First-principles data

Compound & System & Method & Remark & Intrinsic coercive field for forward switching, from the steepest slope of the energy path [MV/cm] & Backward intrinsic coercive field (maximum-slope estimate from the switching path) [MV/cm] \\
\hline
polar orthorhombic ZrO$_{2}$ (space group 29) with cation-site Mg at 3.12% and compensating O vacancies on 1.56% of the O sublattice & (111) layer under equibiaxial strain of -1%, one Zr$_{31}$MgO$_{63}$ special quasi-random cell, domain-wall-free polarization reversal through the tetragonal phase & r²SCAN & the same calculation in r2SCAN+rVV10 missed its lab check; real films switch at far lower fields & 8.7 & 6.5 \\
polar orthorhombic (Pca21) HfO2 with Sc on 3.12% of the cation sites and Nb on 3.12% of the cation sites & stress-free, one quasi-random Hf30ScNbO64 cell, uniform polarization reversal with oxygen crossing the cation planes, through Pbcm & r²SCAN & the same calculation in r2SCAN+rVV10 missed its lab check; real films switch at far lower fields & 18.1 & 18.1 \\
wurtzite-type AlN with Sc substituting 33.3% of the cations in c-axis-oriented columns & stress: 0, cell: Al$_{32}$Sc$_{16}$N$_{48}$, polarization switching: homogeneous, path: via layered hexagonal & GGA-PBEsol & the same calculation in r2SCAN+rVV10 missed its lab check; real films switch at far lower fields & 12.2 & 12.2 \\
Hf$_{0.5}$Zr$_{0.5}$O$_{2}$:Ce (Pca2₁, Ce on 12.5% of cation sites) & zero stress, single Hf$_{14}$Zr$_{14}$Ce$_{4}$O$_{64}$ SQS cell, homogeneous polarization switching with polar and spacer layers interchanged & r²SCAN+rVV10 & this method missed its lab check; another path to the same state is lower; real films switch at far lower fields & 14.2 & 13.1 \\
wurtzite GaN with Gd on 16.7% of the cation sites & (0001) film at +3% biaxial strain, one quasi-random Ga40Gd8N48 cell, uniform polarization reversal through the layered hexagonal structure & GGA-PBEsol & the same calculation in r2SCAN+rVV10 missed its lab check; real films switch at far lower fields & 26.8 & 26.9 \\
Hf$_{0.5}$Zr$_{0.5}$O$_{2}$:Si (Pca2₁, Si on 6.25% of cation sites) & zero stress, single Hf$_{15}$Zr$_{15}$Si$_{2}$O$_{64}$ SQS cell, homogeneous polarization switching with polar and spacer layers interchanged & r²SCAN+rVV10 & this method missed its lab check; another path to the same state is lower; real films switch at far lower fields & 9.1 & 10.7 \\
wurtzite AlN with 4.17% Gd on the cation sublattice & σ = 0, Al$_{46}$Gd$_{2}$N$_{48}$ SQS (one configuration), homogeneous P reversal, wurtzite → h-BN-like → inverted wurtzite & r²SCAN & the same calculation in r2SCAN+rVV10 missed its lab check; real films switch at far lower fields & 31.8 & 31.8 \\
wurtzite Al0.67Sc0.33N with Mg on 6.25% of the cation sites and compensating vacancies on 2.08% of the N sites & stress-free, one quasi-random Al29Sc16Mg3N47 cell, uniform polarization reversal through the layered hexagonal structure & GGA-PBEsol & the same calculation in r2SCAN+rVV10 missed its lab check; real films switch at far lower fields & 7.4 & 6.6 \\
polar orthorhombic (Pca21) Hf0.5Zr0.5O2 with Y on 6.25% of the cation sites and compensating vacancies on 1.56% of the O sites & (111) film at -3% biaxial strain, one quasi-random Hf15Zr15Y2O63 cell, uniform polarization reversal through the tetragonal structure & DFT-LDA & the same calculation in r2SCAN+rVV10 missed its lab check; real films switch at far lower fields & 9.2 & 11.1 \\
wurtzite AlN with 41.7% Sc on the cation sublattice & (0001)-oriented film at 0% epitaxial strain, biaxial, one Al$_{28}$Sc$_{20}$N$_{48}$ special quasirandom structure, uniform switching through the hexagonal layered (h-BN-type) phase & r²SCAN+rVV10 & this method missed its lab check; real films switch at far lower fields & 17.6 & 17.8 \\
polar orthorhombic Hf$_{0.5}$Zr$_{0.5}$O$_{2}$ (space group 29) with cation-site Al at 6.25% and compensating O vacancies on 1.56% of the O sublattice & (001) layer under equibiaxial strain of 0%, one Hf$_{15}$Zr$_{15}$Al$_{2}$O$_{63}$ special quasi-random cell, domain-wall-free polarization reversal through the tetragonal phase & r²SCAN+rVV10 & this method missed its lab check; the tetragonal structure is distorted; real films switch at far lower fields & 8.3 & 5.4 \\
ZrO$_{2}$:Ge (Pca2₁, Ge on 9.38% of cation sites) & zero stress, single Zr$_{29}$Ge$_{3}$O$_{64}$ SQS, homogeneous polarization switching via Pbcm, O ions crossing the cation planes & DFT-LDA & the same calculation in r2SCAN+rVV10 missed its lab check; the polar phase is strongly distorted; real films switch at far lower fields & 16.9 & 17.5 \\